{"compound": "PdNi2In", "space_group": "P4/mmm", "method": "r2SCAN-L", "near-Fermi-level density of states (DOS, window half-width ≈ 0.2 eV) [states/eV per atom]": 0.836, "average electron speed at the Fermi level [10⁵ m/s]": 2.786, "spin polarisation in the vicinity of the Fermi level [%]": -63.45, "max. atomic spin moment ms [Bohr magnetons]": 0.353}
{"compound": "ZrNbF₆", "space_group": "Fm3̄m, No. 225", "method": "MS0", "remark": "doubtful: a missing or small moment may come from starting with too little spin, or none", "near-Fermi-level density of states (DOS, window half-width ≈ 0.2 eV) [states/eV per atom]": 1.154}
{"compound": "In₈Bi₂AsP₃", "space_group": "Pm, No. 6", "method": "HSEsol+SOC", "near-Fermi-level density of states (DOS, window half-width ≈ 0.4 eV) [states/eV per atom]": 0.291}
{"compound": "Y₂WMoSi₂C", "space_group": "Cm, No. 8", "system": "uniaxially strained by -2% along [001]", "method": "hybrid DFT (HSE06)", "near-Fermi-level density of states (DOS, window half-width ≈ 0.2 eV) [states/eV per atom]": 0.149}
{"compound": "PtCuAl", "space_group": "Imma", "system": "on the lattice of RuCuAl", "method": "DFT-PBEsol", "mean distance to the closest neighbouring atom [Å]": 2.469, "mean bond length between the Pt site and its 16 nearest neighbours [Å]": 2.823}
{"compound": "Sc2TiBiO6", "space_group": "R3", "method": "r2SCAN+rVV10", "remark": "doubtful: it includes the strain energy of another functional's geometry", "formation energy per atom [eV atom⁻¹]": -3.1}
{"compound": "CoRuP2", "space_group": "P21/m", "method": "DFT-PBEsol", "volume [Å³ per atom]": 12}
{"compound": "TiCl₂", "space_group": "Fmm2, No. 42", "system": "(010) biaxial strain, ε = -0.5%", "method": "PET-OMat-S+D3(BJ) (machine-learned potential)", "volume [Å³ per atom]": 19}